At the r2SCAN level, CdO2Se2Sr2Zn in P3m1 shows an E_hull of 13 meV per atom, a cohesive energy (E_coh) of 4.04 eV per atom and a calculated density of 5.15 g/cc.